Calculated properties

RPBE gives Ru diffusion along the coincidence interface of Rh(111) with β-Si₃N₄(0001) (matched at 25:3 surface cells, rotated by 30°, Si3N4 strained by 2% and 2%) (remark: the same calculation in r2SCAN missed its lab check; an idealized interface) an energy barrier for migration along [1̄01] of the pair formed by Ru on a Rh site and a Rh vacancy of 2.18 eV, an energy barrier for migration along [12̄1] of the pair formed by Ru on a Rh site and a Rh vacancy of 2.18 eV, a Ru interstitial(cy) migration barrier along [1̄01] of 2.24 eV and a Ru interstitial(cy) migration barrier along [12̄1] of 2.24 eV.